First-principles data

We ran DFT-r2SCAN on CoSc3Si3 (#12) (remark: the magnetic order is undecided) and found that its total magnetic moment per atom is 0.0 μB per atom. When Cu3NbTe2Se2 (Cmm2) is calculated with DFT-r2SCAN, the total magnetic moment per atom is 0.0 μB per atom.